Calculated properties

rubidium lithium copper fluoride Rb3LiCu2F9 in P-3m1 by r2SCAN shifted to the HSE06 gap -> optical constant n at 589 nm 1.43
C13H9NO4 in P-1 by r2SCAN+rVV10 shifted to the HSE06 gap -> optical constant n at 589 nm 1.63
CeLaH2S2 in P-6m2 by r2SCAN shifted to the HSE06 gap -> index of refraction at 589 nm for light polarized perpendicular to the c-axis 2.52, c-axis refractive index at 589 nm 2.42
YAsOSe2 in P4/nmm by r2SCAN+rVV10 shifted to the HSE06 gap -> optical constant n at 589 nm 1.99
C12H12Cl3NO2 in P-1 by r2SCAN+rVV10 shifted to the HSE06 gap -> optical constant n at 589 nm 1.36
TiK2Sb2S6 in C2/m by r2SCAN+rVV10 shifted to the HSE06 gap -> optical constant n at 589 nm 1.86
sodium copper oxide Na8Cu5O10 in Cm by r2SCAN shifted to the HSE06 gap -> optical constant n at 589 nm 2.40
barium cerium neptunium oxide Ba3CeNp2O9 in P-3m1 by r2SCAN shifted to the HSE06 gap -> index of refraction at 589 nm for light polarized perpendicular to the c-axis 2.24, c-axis refractive index at 589 nm 2.27
RaAg6F12 in R-3m by r2SCAN shifted to the HSE06 gap -> optical constant n at 589 nm 0.93
C30H16N4 in P-1 by r2SCAN+rVV10 shifted to the HSE06 gap -> optical constant n at 589 nm 2.63
rubidium palladium oxide Rb6Pd2O5 in Cm by r2SCAN shifted to the HSE06 gap -> optical constant n at 589 nm 2.31
potassium sodium copper fluoride K4NaCu3F12 in Im-3m by r2SCAN shifted to the HSE06 gap -> optical constant n at 589 nm 1.06
K4AgBr6 in P4/mnc by r2SCAN+rVV10 shifted to the HSE06 gap -> optical constant n at 589 nm 0.80
lead uranium chloride Pb2UCl8 in C2/m by r2SCAN+rVV10 shifted to the HSE06 gap -> RI at 589 nm (vibration direction 17° from a) 1.97
PtLiH2F8 in P-1 by r2SCAN+rVV10 shifted to the HSE06 gap -> optical constant n at 589 nm 1.03
potassium μ-oxo-bis(pentachlororuthenate(IV)) in I4/mmm by r2SCAN+rVV10 shifted to the HSE06 gap -> optical constant n at 589 nm 2.98
silver vanadium oxide AgV2O6 in P-1 by r2SCAN shifted to the HSE06 gap -> optical constant n at 589 nm 1.67
lithium ruthenium oxide Li6Ru2O7 in P-1 by r2SCAN shifted to the HSE06 gap -> optical constant n at 589 nm 1.09
Li2TlReCl8 in P-1 by r2SCAN+rVV10 shifted to the HSE06 gap -> optical constant n at 589 nm 1.93
barium cadmium technetium oxide Ba3CdTc2O9 in P-3m1 by r2SCAN shifted to the HSE06 gap -> optical constant n at 589 nm 2.11
BiPdCl6 in C2/m by r2SCAN+rVV10 shifted to the HSE06 gap -> optical constant n at 589 nm 1.46
rubidium indium rhodium oxide Rb3In3RhO8 in R-3m by r2SCAN shifted to the HSE06 gap -> index of refraction at 589 nm for light polarized perpendicular to the c-axis 2.12, c-axis refractive index at 589 nm 1.85
barium titanium molybdenum oxide Ba3TiMo2O9 in C2 by r2SCAN+U shifted to the HSE06 gap -> optical constant n at 589 nm 1.84